According to ωB97M-V//ωB97X-D3(BJ), the product complex of the gas-phase protolysis Sn(N(CH3)2)4 + N2H4 → Sn(N(CH3)2)3(NH2NH) + HN(CH3)2 (singlet) (remark: not checked against measurements) has an enthalpy minus the summed enthalpies of the isolated reactants, all at 298 K of -45.6 kJ mol⁻¹.
At the PW6B95-D3(BJ)//ωB97X-D3(BJ) level, the precursor complex in the gas-phase ligand metathesis of MoH2Cl2 with AlH3 giving MoH3Cl and AlH2Cl (spin multiplicity 3) (remark: not checked against measurements) shows an enthalpy minus the summed enthalpies of the isolated reactants, all at 298 K of -140.4 kJ mol⁻¹.
According to PW6B95-D3(BJ)//ωB97X-D3(BJ), the entrance-channel complex of the gas-phase Ta(OH)3Br2 + H2O → Ta(OH)4Br + HBr protolysis (singlet state) (remark: not checked against measurements) has an enthalpy minus the summed enthalpies of the isolated reactants, all at 298 K of -60.3 kJ mol⁻¹.
At the PW6B95-D3(BJ)//ωB97X-D3(BJ) level, the reactant complex of the gas-phase oxidative addition NiCl2 + H2S → NiH(SH)Cl2 (triplet) (remark: not checked against measurements) shows an enthalpy minus the summed enthalpies of the isolated reactants, all at 298 K of -68.0 kJ mol⁻¹.
According to r²SCAN-D4//ωB97X-D3(BJ), the gas-phase TiCl4 + GeH3 abstraction product complex before separation into TiCl3 and GeH3Cl (in the doublet electronic state) (remark: not checked against measurements) has an enthalpy minus the summed enthalpies of the isolated reactants, all at 298 K of -45.9 kJ mol⁻¹.
At the r²SCAN-D4//ωB97X-D3(BJ) level, the product complex of the gas-phase ligand exchange Ir(EtCp)(CO)2 + Al(CH3)3 → Ir(CH3)(CO)2 + Al(EtCp)(CH3)2 (singlet) (remark: not checked against measurements) shows an enthalpy minus the summed enthalpies of the isolated reactants, all at 298 K of -21.8 kJ mol⁻¹.
At the r²SCAN-D4//ωB97X-D3(BJ) level, the reactant complex of the gas-phase oxidative addition Rh(C2H4)(acac) + CH4 → RhH(C2H4)(acac)(CH3) (singlet; acac: acetylacetonate) (remark: not checked against measurements) shows an enthalpy minus the summed enthalpies of the isolated reactants, all at 298 K of -58.8 kJ mol⁻¹.
At the r²SCAN-D4//ωB97X-D3(BJ) level, the entrance-channel complex of the gas-phase TaI5 + PH3 → Ta(PH2)I4 + HI protolysis (singlet state) (remark: not checked against measurements) shows an enthalpy minus the summed enthalpies of the isolated reactants, all at 298 K of -64.5 kJ mol⁻¹.